Relaxed structures from a DFT study of TiCpCl3 adsorbed on Al-terminated Al3Ti(110) precovered with 17.1 Al per nm²

They can include metastable forms and reference structures, such as a clean host or a free molecule. Learned potentials proposed many of the starting structures, and made any amorphous part.

A slab (Al90C5Cl3H5Ti19, net moment 0.8 μB), relaxed in rev-vdW-DF2 with the first 48 atoms held:
122
Lattice="10.842 0 0 -2.7105 12.9145 0 0 0 30" pbc="T T F"
Al 1.355 2.152 6
Al 4.066 2.152 6
Al 6.776 2.152 6
Al 9.487 2.152 6
Al -1.355 6.457 6
Al 1.355 6.457 6
Al 4.066 6.457 6
Al 6.776 6.457 6
Al -1.355 10.762 6
Al 1.355 10.762 6
Al 4.066 10.762 6
Al 6.776 10.762 6
Al 0 0 7.355
Ti 2.711 0 7.355
Al 5.421 0 7.355
Ti 8.132 0 7.355
Ti 0 4.305 7.355
Al 2.71 4.305 7.355
Ti 5.421 4.305 7.355
Al 8.132 4.305 7.355
Al 0 8.61 7.355
Ti 2.711 8.61 7.355
Al 5.421 8.61 7.355
Ti 8.131 8.61 7.355
Al 1.355 2.152 8.71
Al 4.066 2.152 8.71
Al 6.776 2.152 8.71
Al 9.487 2.152 8.71
Al -1.355 6.457 8.71
Al 1.355 6.457 8.71
Al 4.066 6.457 8.71
Al 6.776 6.457 8.71
Al -1.355 10.762 8.71
Al 1.355 10.762 8.71
Al 4.066 10.762 8.71
Al 6.776 10.762 8.71
Ti 0 0 10.066
Al 2.711 0 10.066
Ti 5.421 0 10.066
Al 8.132 0 10.066
Al 0 4.305 10.066
Ti 2.71 4.305 10.066
Al 5.421 4.305 10.066
Ti 8.132 4.305 10.066
Ti 0 8.61 10.066
Al 2.711 8.61 10.066
Ti 5.421 8.61 10.066
Al 8.131 8.61 10.066
Al 1.358 2.155 11.413
Al 4.065 2.157 11.417
Al 6.776 2.155 11.407
Al 9.486 2.154 11.41
Al -1.356 6.455 11.404
Al 1.355 6.458 11.413
Al 4.064 6.458 11.409
Al 6.774 6.456 11.408
Al -1.353 10.761 11.408
Al 1.356 10.762 11.412
Al 4.067 10.759 11.412
Al 6.775 10.76 11.405
Ti 2.718 0.002 12.738
Ti 8.133 0.001 12.711
Ti 0 4.309 12.713
Ti 5.416 4.311 12.716
Ti 2.709 8.611 12.739
Ti 8.127 8.604 12.699
Al 0.003 0.001 12.844
Al 5.43 0.011 12.846
Al 2.709 4.319 12.874
Al 8.129 4.311 12.859
Al -0.005 8.597 12.856
Al 5.42 8.599 12.859
Al 1.358 2.161 14.137
Al 4.062 2.16 14.138
Al 6.773 2.154 14.125
Al 9.485 2.164 14.128
Al -1.357 6.462 14.127
Al 1.356 6.463 14.148
Al 4.063 6.461 14.142
Al 6.769 6.46 14.131
Al -1.359 10.747 14.112
Al 1.351 10.76 14.109
Al 4.067 10.768 14.117
Al 6.771 10.752 14.117
Al 8.104 0.007 15.511
Al 0.009 4.308 15.512
Al 5.417 4.312 15.53
Al 8.117 8.614 15.492
Al 2.711 8.61 15.595
Al -0.025 12.905 15.586
Al 10.812 0.016 15.677
Al 8.133 4.314 15.738
Al -0.007 8.625 15.741
Al 2.675 12.904 15.69
Al 2.723 4.266 15.812
Al 5.404 8.646 15.77
Al 6.766 2.154 16.947
Al -1.393 10.767 16.899
Al 6.779 10.766 16.932
Al 1.327 2.139 16.965
Al 4.059 2.084 17.048
Al 9.469 2.154 16.963
Al 1.351 6.444 16.978
Al -1.358 6.474 16.968
Al 4.068 6.458 16.983
Al 6.774 6.477 16.966
Al 1.335 10.73 17.022
Al 4.087 10.876 17.024
Cl 4.155 12.205 19.258
Cl 1.158 10.653 19.494
Cl 3.956 1.38 19.819
Ti 2.273 12.411 20.631
H 3.981 10.459 22.158
H 7.342 0.159 22.361
C 3.297 11.271 22.393
H 1.324 10.228 22.549
C 3.639 12.651 22.487
C 1.898 11.15 22.597
C 5.155 0.46 22.751
H 5.069 1.54 22.842
C 1.37 12.447 22.814
H 0.321 12.695 22.956

A slab (Al90C5Cl3H5Ti19, net moment 0.7 μB), relaxed in rev-vdW-DF2 with the first 48 atoms held:
122
Lattice="10.842 0 0 -2.7105 12.9145 0 0 0 30" pbc="T T F"
Al 1.355 2.152 6
Al 4.066 2.152 6
Al 6.776 2.152 6
Al 9.487 2.152 6
Al -1.355 6.457 6
Al 1.355 6.457 6
Al 4.066 6.457 6
Al 6.776 6.457 6
Al -1.355 10.762 6
Al 1.355 10.762 6
Al 4.066 10.762 6
Al 6.776 10.762 6
Al 0 0 7.355
Ti 2.711 0 7.355
Al 5.421 0 7.355
Ti 8.132 0 7.355
Ti 0 4.305 7.355
Al 2.71 4.305 7.355
Ti 5.421 4.305 7.355
Al 8.132 4.305 7.355
Al 0 8.61 7.355
Ti 2.711 8.61 7.355
Al 5.421 8.61 7.355
Ti 8.131 8.61 7.355
Al 1.355 2.152 8.71
Al 4.066 2.152 8.71
Al 6.776 2.152 8.71
Al 9.487 2.152 8.71
Al -1.355 6.457 8.71
Al 1.355 6.457 8.71
Al 4.066 6.457 8.71
Al 6.776 6.457 8.71
Al -1.355 10.762 8.71
Al 1.355 10.762 8.71
Al 4.066 10.762 8.71
Al 6.776 10.762 8.71
Ti 0 0 10.066
Al 2.711 0 10.066
Ti 5.421 0 10.066
Al 8.132 0 10.066
Al 0 4.305 10.066
Ti 2.71 4.305 10.066
Al 5.421 4.305 10.066
Ti 8.132 4.305 10.066
Ti 0 8.61 10.066
Al 2.711 8.61 10.066
Ti 5.421 8.61 10.066
Al 8.131 8.61 10.066
Al 1.356 2.153 11.415
Al 4.063 2.157 11.416
Al 6.776 2.152 11.402
Al 9.489 2.151 11.405
Al -1.353 6.459 11.408
Al 1.356 6.458 11.411
Al 4.066 6.459 11.406
Al 6.776 6.458 11.411
Al -1.354 10.761 11.415
Al 1.354 10.762 11.413
Al 4.066 10.759 11.406
Al 6.778 10.76 11.407
Ti 2.71 0.003 12.748
Ti 0.003 4.308 12.724
Ti 5.42 4.31 12.718
Ti 2.711 8.609 12.715
Ti 8.134 8.606 12.714
Ti 5.423 12.91 12.696
Al 8.133 4.306 12.845
Al 2.713 12.909 12.844
Al 2.711 4.324 12.863
Al 0.001 8.608 12.868
Al 5.421 8.608 12.864
Al 8.129 12.906 12.857
Al 6.779 2.147 14.104
Al 9.489 2.143 14.109
Al 1.357 2.162 14.117
Al 4.066 2.167 14.12
Al -1.352 6.466 14.134
Al 1.359 6.452 14.14
Al 4.066 6.451 14.135
Al 6.776 6.464 14.136
Al -1.356 10.762 14.139
Al 1.354 10.759 14.143
Al 4.068 10.757 14.123
Al 6.778 10.769 14.127
Al 8.139 0.005 15.49
Al 0.023 4.307 15.547
Al 5.421 4.31 15.544
Al 2.711 8.596 15.517
Al 8.136 8.625 15.524
Al 2.706 0.007 15.599
Al 0 0.038 15.75
Al 8.141 4.341 15.682
Al 2.723 12.907 15.675
Al 2.738 4.236 15.801
Al -0.001 8.631 15.786
Al 5.42 8.613 15.751
Al 6.788 2.174 16.89
Al 9.453 2.168 16.901
Al 4.088 2.034 17.047
Al 1.325 2.196 17.034
Al 1.367 6.448 16.972
Al 4.069 6.436 16.975
Al -1.349 6.467 16.976
Al 6.782 6.468 16.97
Al -1.352 10.809 17.011
Al 1.372 10.759 16.979
Al 4.073 10.776 16.961
Al 6.78 10.785 16.955
Cl 4.245 1.087 19.38
Cl 1.183 2.562 19.476
Cl -1.379 11.879 19.932
Ti 2.295 0.87 20.696
H 2.807 3.422 22.244
H 4.778 1.591 22.343
C 3.723 1.401 22.519
C 2.686 2.365 22.466
C 1.448 1.694 22.688
H 0.464 2.155 22.694
C 3.139 0.133 22.768
H 0.958 12.1 22.822
C 1.733 0.315 22.88
H -1.709 12.442 23.04

A slab (Al90C5Cl3H5Ti19, net moment 0.8 μB), relaxed in rev-vdW-DF2 with the first 48 atoms held:
122
Lattice="10.842 0 0 -2.7105 12.9145 0 0 0 30" pbc="T T F"
Al 1.355 2.152 6
Al 4.066 2.152 6
Al 6.776 2.152 6
Al 9.487 2.152 6
Al -1.355 6.457 6
Al 1.355 6.457 6
Al 4.066 6.457 6
Al 6.776 6.457 6
Al -1.355 10.762 6
Al 1.355 10.762 6
Al 4.066 10.762 6
Al 6.776 10.762 6
Al 0 0 7.355
Ti 2.711 0 7.355
Al 5.421 0 7.355
Ti 8.132 0 7.355
Ti 0 4.305 7.355
Al 2.71 4.305 7.355
Ti 5.421 4.305 7.355
Al 8.132 4.305 7.355
Al 0 8.61 7.355
Ti 2.711 8.61 7.355
Al 5.421 8.61 7.355
Ti 8.131 8.61 7.355
Al 1.355 2.152 8.71
Al 4.066 2.152 8.71
Al 6.776 2.152 8.71
Al 9.487 2.152 8.71
Al -1.355 6.457 8.71
Al 1.355 6.457 8.71
Al 4.066 6.457 8.71
Al 6.776 6.457 8.71
Al -1.355 10.762 8.71
Al 1.355 10.762 8.71
Al 4.066 10.762 8.71
Al 6.776 10.762 8.71
Ti 0 0 10.066
Al 2.711 0 10.066
Ti 5.421 0 10.066
Al 8.132 0 10.066
Al 0 4.305 10.066
Ti 2.71 4.305 10.066
Al 5.421 4.305 10.066
Ti 8.132 4.305 10.066
Ti 0 8.61 10.066
Al 2.711 8.61 10.066
Ti 5.421 8.61 10.066
Al 8.131 8.61 10.066
Al 1.354 2.155 11.406
Al 4.064 2.154 11.406
Al 6.775 2.151 11.412
Al 9.485 2.152 11.411
Al -1.355 6.455 11.408
Al 1.357 6.456 11.414
Al 4.065 6.453 11.416
Al 6.777 6.454 11.409
Al -1.357 10.764 11.407
Al 1.357 10.764 11.406
Al 4.066 10.763 11.415
Al 6.778 10.765 11.411
Ti 2.707 0.006 12.699
Ti 8.128 0 12.74
Ti -0.003 4.303 12.71
Ti 5.419 4.297 12.718
Ti 2.719 8.608 12.739
Ti 8.134 8.609 12.71
Al 0.004 8.611 12.844
Al 5.43 8.599 12.843
Al 0 0.012 12.858
Al 5.412 0.015 12.857
Al 2.708 4.296 12.872
Al 8.131 4.295 12.861
Al 9.486 2.146 14.139
Al 1.352 2.157 14.129
Al 4.06 2.155 14.13
Al 4.062 6.45 14.14
Al 9.486 6.448 14.125
Al 1.357 6.453 14.137
Al 6.774 6.456 14.125
Al -1.36 10.775 14.118
Al 1.349 10.78 14.112
Al 4.059 10.765 14.109
Al 6.778 10.757 14.117
Al 6.774 2.144 14.152
Al 2.699 0.011 15.493
Al 0.011 4.304 15.511
Al 5.415 4.304 15.531
Al 8.104 8.604 15.507
Al 2.681 8.627 15.591
Al 5.421 12.908 15.596
Al 8.134 4.303 15.744
Al -0.034 8.605 15.675
Al 5.382 8.622 15.682
Al 2.702 12.912 15.748
Al 2.721 4.358 15.812
Al 8.119 12.882 15.761
Al 6.762 6.465 16.947
Al -1.355 10.765 16.93
Al 1.317 10.77 16.904
Al 9.492 2.148 16.972
Al 1.356 2.153 16.962
Al 4.061 2.159 16.969
Al 6.772 2.162 16.99
Al 1.319 6.478 16.955
Al 9.465 6.466 16.968
Al 6.799 10.642 17.028
Al 4.045 10.805 17.023
Al 4.054 6.543 17.06
Cl 6.846 9.241 19.235
Cl 3.896 10.899 19.496
Cl 3.9 7.242 19.777
Ti 4.959 9.101 20.619
H 7.475 9.842 22.207
H 5.435 11.593 22.303
C 6.437 9.599 22.414
C 5.364 10.52 22.461
H 6.482 7.367 22.579
C 5.913 8.293 22.6
C 4.162 9.787 22.683
C 4.505 8.41 22.777
H 3.162 10.208 22.753
H 3.811 7.586 22.922

A slab (Al90C5Cl3H5Ti19, net moment 0.7 μB), relaxed in rev-vdW-DF2 with the first 48 atoms held:
122
Lattice="10.842 0 0 -2.7105 12.9145 0 0 0 30" pbc="T T F"
Al 1.355 2.152 6
Al 4.066 2.152 6
Al 6.776 2.152 6
Al 9.487 2.152 6
Al -1.355 6.457 6
Al 1.355 6.457 6
Al 4.066 6.457 6
Al 6.776 6.457 6
Al -1.355 10.762 6
Al 1.355 10.762 6
Al 4.066 10.762 6
Al 6.776 10.762 6
Al 0 0 7.355
Ti 2.711 0 7.355
Al 5.421 0 7.355
Ti 8.132 0 7.355
Ti 0 4.305 7.355
Al 2.71 4.305 7.355
Ti 5.421 4.305 7.355
Al 8.132 4.305 7.355
Al 0 8.61 7.355
Ti 2.711 8.61 7.355
Al 5.421 8.61 7.355
Ti 8.131 8.61 7.355
Al 1.355 2.152 8.71
Al 4.066 2.152 8.71
Al 6.776 2.152 8.71
Al 9.487 2.152 8.71
Al -1.355 6.457 8.71
Al 1.355 6.457 8.71
Al 4.066 6.457 8.71
Al 6.776 6.457 8.71
Al -1.355 10.762 8.71
Al 1.355 10.762 8.71
Al 4.066 10.762 8.71
Al 6.776 10.762 8.71
Ti 0 0 10.066
Al 2.711 0 10.066
Ti 5.421 0 10.066
Al 8.132 0 10.066
Al 0 4.305 10.066
Ti 2.71 4.305 10.066
Al 5.421 4.305 10.066
Ti 8.132 4.305 10.066
Ti 0 8.61 10.066
Al 2.711 8.61 10.066
Ti 5.421 8.61 10.066
Al 8.131 8.61 10.066
Al 6.776 2.149 11.405
Al 1.354 2.152 11.414
Al 4.064 2.15 11.409
Al 9.488 2.152 11.415
Al -1.352 6.463 11.415
Al 1.354 6.458 11.415
Al 4.063 6.456 11.403
Al 6.777 6.457 11.404
Al -1.356 10.765 11.408
Al 1.354 10.763 11.41
Al 4.064 10.763 11.41
Al 6.777 10.764 11.409
Ti 8.132 0 12.713
Ti 0.002 4.309 12.748
Ti 5.42 4.299 12.696
Ti 2.707 8.612 12.723
Ti 8.133 8.616 12.719
Ti -0.003 12.911 12.716
Al 8.13 4.301 12.843
Al 5.419 8.611 12.844
Al 0.002 -0.001 12.869
Al 2.714 4.296 12.856
Al -0.001 8.63 12.864
Al 2.707 12.913 12.864
Al 6.774 2.148 14.123
Al 1.357 2.152 14.14
Al 4.062 2.158 14.128
Al 9.491 2.154 14.143
Al 4.063 6.449 14.106
Al -1.355 6.474 14.121
Al 1.354 6.466 14.115
Al 6.773 6.453 14.106
Al -1.356 10.76 14.134
Al 1.351 10.755 14.143
Al 4.061 10.768 14.133
Al 6.778 10.773 14.135
Al 8.131 0.011 15.513
Al 5.409 4.31 15.491
Al 2.688 8.607 15.547
Al 8.134 8.624 15.545
Al -0.006 12.907 15.527
Al 0.006 4.316 15.601
Al 2.708 4.331 15.748
Al 8.118 4.312 15.67
Al 5.415 8.645 15.68
Al 0.005 0.027 15.787
Al 5.415 0.006 15.751
Al -0.026 8.546 15.804
Al 4.1 6.466 16.899
Al 6.765 6.489 16.888
Al 1.349 2.197 17.019
Al 4.058 2.165 16.953
Al 6.766 2.183 16.964
Al 9.466 2.162 16.972
Al 1.385 6.494 17.028
Al -1.358 10.752 16.974
Al 1.345 10.753 16.976
Al 4.06 10.771 16.966
Al 6.771 10.778 16.976
Al 9.465 6.349 17.051
Cl 9.306 5.403 19.386
Cl 1.543 6.847 19.467
Cl 1.353 3.252 19.937
Ti 0.415 5.172 20.698
H 0.109 7.769 22.246
H 8.832 6.115 22.326
C -0.977 5.835 22.51
C 0.138 6.705 22.467
C 1.313 5.932 22.693
H 2.333 6.308 22.706
H 9.726 3.622 22.811
C -0.505 4.52 22.759
C 0.91 4.581 22.882
H 1.572 3.735 23.048

A slab (Al90C5Cl3H5Ti19, net moment 0.7 μB), relaxed in rev-vdW-DF2 with the first 48 atoms held:
122
Lattice="10.842 0 0 -2.7105 12.9145 0 0 0 30" pbc="T T F"
Al 1.355 2.152 6
Al 4.066 2.152 6
Al 6.776 2.152 6
Al 9.487 2.152 6
Al -1.355 6.457 6
Al 1.355 6.457 6
Al 4.066 6.457 6
Al 6.776 6.457 6
Al -1.355 10.762 6
Al 1.355 10.762 6
Al 4.066 10.762 6
Al 6.776 10.762 6
Al 0 0 7.355
Ti 2.711 0 7.355
Al 5.421 0 7.355
Ti 8.132 0 7.355
Ti 0 4.305 7.355
Al 2.71 4.305 7.355
Ti 5.421 4.305 7.355
Al 8.132 4.305 7.355
Al 0 8.61 7.355
Ti 2.711 8.61 7.355
Al 5.421 8.61 7.355
Ti 8.131 8.61 7.355
Al 1.355 2.152 8.71
Al 4.066 2.152 8.71
Al 6.776 2.152 8.71
Al 9.487 2.152 8.71
Al -1.355 6.457 8.71
Al 1.355 6.457 8.71
Al 4.066 6.457 8.71
Al 6.776 6.457 8.71
Al -1.355 10.762 8.71
Al 1.355 10.762 8.71
Al 4.066 10.762 8.71
Al 6.776 10.762 8.71
Ti 0 0 10.066
Al 2.711 0 10.066
Ti 5.421 0 10.066
Al 8.132 0 10.066
Al 0 4.305 10.066
Ti 2.71 4.305 10.066
Al 5.421 4.305 10.066
Ti 8.132 4.305 10.066
Ti 0 8.61 10.066
Al 2.711 8.61 10.066
Ti 5.421 8.61 10.066
Al 8.131 8.61 10.066
Al 9.49 2.148 11.417
Al 1.354 2.151 11.415
Al 4.064 2.153 11.405
Al 6.777 2.152 11.402
Al -1.354 6.458 11.413
Al 1.354 6.459 11.416
Al 4.064 6.46 11.407
Al 6.776 6.46 11.406
Al -1.356 10.761 11.411
Al 1.353 10.761 11.408
Al 4.066 10.762 11.411
Al 6.776 10.761 11.406
Ti 0.001 4.302 12.748
Ti 5.42 4.31 12.696
Ti 2.708 8.613 12.715
Ti 8.131 8.611 12.714
Ti -0.003 12.912 12.725
Ti 5.423 12.909 12.717
Al 8.13 4.31 12.844
Al 2.71 12.912 12.844
Al 2.714 4.312 12.855
Al -0.002 8.613 12.869
Al 5.421 8.612 12.864
Al 8.131 12.895 12.866
Al 1.354 2.143 14.119
Al 9.488 2.136 14.123
Al 4.064 2.161 14.106
Al 6.774 2.156 14.104
Al 4.064 6.45 14.127
Al -1.354 6.461 14.141
Al 1.356 6.457 14.139
Al 6.774 6.463 14.122
Al -1.358 10.768 14.141
Al 1.352 10.753 14.134
Al 4.066 10.755 14.136
Al 6.777 10.769 14.134
Al 5.415 4.298 15.49
Al 2.706 8.593 15.526
Al 8.132 8.624 15.515
Al 5.425 12.907 15.542
Al 0.004 4.297 15.598
Al -0.024 12.912 15.55
Al 2.712 4.268 15.743
Al 8.12 4.31 15.672
Al 5.423 8.603 15.749
Al 2.704 12.875 15.68
Al 10.817 0.076 15.822
Al 0.002 8.585 15.791
Al 4.104 2.131 16.894
Al 6.767 2.126 16.89
Al 1.386 2.126 17.039
Al 1.351 6.404 17.017
Al 4.061 6.432 16.954
Al 6.768 6.44 16.96
Al 9.466 6.459 16.974
Al 1.35 10.75 16.976
Al 4.061 10.748 16.97
Al -1.366 10.77 16.972
Al 6.774 10.78 16.974
Al 9.466 2.274 17.054
Cl 9.303 3.247 19.383
Cl 1.579 1.883 19.489
Cl 1.303 5.476 19.915
Ti 0.399 3.543 20.696
H 9.237 1.827 22.228
H 0.966 1.061 22.41
C 10.079 2.473 22.46
C 0.59 2.07 22.553
C 10.021 3.884 22.642
H 9.124 4.496 22.606
C 1.382 3.225 22.793
H 2.465 3.249 22.881
C 0.507 4.346 22.859
H 0.807 5.379 23.009
